1. orthorhombic Co-Pd-Ni compound CoPdNi2 [#25]: TPSS (remark: doubtful: it includes the strain energy of another functional's geometry) formation enthalpy 0.1 eV atom⁻¹
2. rhombohedral ScIn2Al2N5 (scandium indium aluminum nitride) [#160]: optB88-vdW (remark: doubtful: it includes the strain energy of another functional's geometry) formation enthalpy -0.9 eV atom⁻¹
3. trigonal AsClMg2 [#156]: r²SCAN+D3(BJ) formation enthalpy -1.2 eV atom⁻¹
4. orthorhombic Ta-W-Ru compound TaWRu2 [#47]: PW91 (remark: doubtful: it includes the strain energy of another functional's geometry) formation enthalpy -0.1 eV atom⁻¹
5. hexagonal Cd3Cs2N2S [#191]: PET-OMat-S (machine-learned potential) formation enthalpy 0.2 eV atom⁻¹
6. rhombohedral Hg7S2Se5 [#160]: MACE-MPA-0 (machine-learned potential) formation enthalpy -0.2 eV atom⁻¹
7. trigonal ordered In0.75Ga0.25S [#156]: PBE+D3(BJ) formation enthalpy -0.6 eV atom⁻¹
8. trigonal InNSbTl [#156]: r²SCAN+rVV10 (remark: doubtful: it includes the strain energy of another functional's geometry) formation enthalpy 0.2 eV atom⁻¹
9. orthorhombic ordered TiSi0.75Ge0.25 [#47]: PET-OMat-S (machine-learned potential) formation enthalpy -0.5 eV atom⁻¹
10. orthorhombic ordered In0.5Ga0.5P [#59]: PET-OMat-S (machine-learned potential) formation enthalpy 0.0 eV atom⁻¹
11. cubic Ti-Mo compound TiMo [#221]: GGA-PBE formation enthalpy 0.0 eV atom⁻¹
12. trigonal ordered PtS0.5Se1.5 [#164], P-3m1 order with 25% unlike pairs: GGA-PBE (remark: doubtful: it includes the strain energy of another functional's geometry) formation enthalpy -0.3 eV atom⁻¹
13. cubic FeAs (iron arsenide) [#216]: GGA-PBEsol (remark: doubtful) formation enthalpy 0.3 eV atom⁻¹; vs observed: FeAs (westerveldite, Pnma): formation enthalpy -43.51 kJ/mol (298.15 K)
14. trigonal ordered SnSe1.5Te0.5 [#156]: r²SCAN (remark: doubtful: it includes the strain energy of another functional's geometry) formation enthalpy -0.1 eV atom⁻¹
15. MgVPCl [P4/mmm]: PET-OMat-S (machine-learned potential) formation enthalpy -0.5 eV atom⁻¹
16. orthorhombic CuGeO2 [#36]: SevenNet-l3i5 (machine-learned potential) formation enthalpy -0.7 eV atom⁻¹
17. K4PCl [R-3m]: LDA (remark: doubtful: it relaxed to a cell whose proportions differ from the given one's by over 8%) formation enthalpy -0.9 eV atom⁻¹
18. orthorhombic GeSiTi [#26]: GGA-PBEsol formation enthalpy -0.5 eV atom⁻¹
19. monoclinic ordered PbSe0.5Te0.5 [#8]: GGA-PBEsol formation enthalpy -0.4 eV atom⁻¹
20. Ga2BiI [P3m1]: rVV10 formation enthalpy -0.2 eV atom⁻¹
21. trigonal CuAuO2 (copper gold oxide) [#164]: MACE-MPA-0 (machine-learned potential) formation enthalpy -0.2 eV atom⁻¹
22. HfSnS4 [R-3m]: GGA-PBE formation enthalpy -0.6 eV atom⁻¹
23. rhombohedral Sc4YN5 (scandium yttrium nitride) [#166]: LDA (remark: doubtful: it includes the strain energy of another functional's geometry) formation enthalpy -2.2 eV atom⁻¹
24. tetragonal GdRu2Ge2 (gadolinium ruthenium germanide) [#139]: GGA-PBEsol formation enthalpy -0.7 eV atom⁻¹
25. rhombohedral AlBiGaO6Sc [#146]: r²SCAN formation enthalpy -2.5 eV atom⁻¹
26. rock-salt SSc [#225]: optB88-vdW formation enthalpy -2.2 eV atom⁻¹; vs observed: formation enthalpy -413 kJ/mol (NaCl type, 298 K)
27. rhombohedral HfTa2WC4 (hafnium tantalum tungsten carbide) [#160]: WC (remark: doubtful: it includes the strain energy of another functional's geometry) formation enthalpy -0.6 eV atom⁻¹
28. Zn5HgTe6 [P3m1]: SevenNet-0 (machine-learned potential) formation enthalpy -0.4 eV atom⁻¹
29. tetragonal AgAuSb (silver gold antimonide) [#129]: WC (remark: doubtful: it includes the strain energy of another functional's geometry) formation enthalpy 0.3 eV atom⁻¹
30. orthorhombic ZrTa7Si8 (zirconium tantalum silicide) [#47]: revTPSS (remark: doubtful: it includes the strain energy of another functional's geometry) formation enthalpy -0.4 eV atom⁻¹
31. rhombohedral La-Y compound LaY [#166]: r²SCAN (remark: doubtful: it includes the strain energy of another functional's geometry) formation enthalpy 0.0 eV atom⁻¹
32. Nb6CN2 [P312]: GGA-PBE (remark: doubtful: it includes the strain energy of another functional's geometry) formation enthalpy -0.8 eV atom⁻¹